DFT results

With ωB97M-V/SMD//B3LYP-D4 with no outer waters, we obtain for aqueous [Cu(H2PO2)(H2O)5]⁺ (octahedral, doublet, ligand bound by 1 O; ligand, in any protonation state: hypophosphite) a Wiberg bond order from Cu to the ligand's O of 0.24, a lowest Wiberg bond order from Cu to water of 0.07 and a highest Wiberg bond order from Cu to water of 0.18.